GaBP2 [Ima2, orthorhombic] by DFT (PBEsol) → harmonic average of the effective mass of holes over crystal directions 0.267 m_e, arithmetic mean of the Voigt and Reuss shear moduli 79.79 GPa, Young's modulus (Voigt–Reuss–Hill average) 193.9 GPa
ordered Sn0.5Ge0.5F4 [C2/m, monoclinic] by PBE+D3(BJ) → harmonic average of the effective mass of holes over crystal directions 3.284 m_e, arithmetic mean of the Voigt and Reuss shear moduli 33.28 GPa, Young's modulus (Voigt–Reuss–Hill average) 77.16 GPa, polycrystalline Poisson's ratio ν (Hill average) 0.159